La4GeP2Se in P2/m, neutral La vacancy (next to 2 Ge, 3 P and 1 Se), 32-atom cell; HSE06 hybrid DFT; mean density of states in a window of roughly ±0.4 eV centred on E_F 0.302 states/eV per atom
TiPt2Ga in Pmmn, Ge substituting for Ga, 1 in 8; r²SCAN+D3(BJ)+SOC; mean density of states in a window of roughly ±0.4 eV centred on E_F 0.522 states/eV per atom
intermetallic Mn13Fe3 in Amm2, orthorhombic; r2SCAN meta-GGA (remark: doubtful: two programs disagree under PBEsol); mean density of states in a window of roughly ±0.4 eV centred on E_F 0.698 states/eV per atom
Hf9Zr13Ta2N24 in P31m, middle pair; r²SCAN+SOC; mean density of states in a window of roughly ±0.4 eV centred on E_F 0.266 states/eV per atom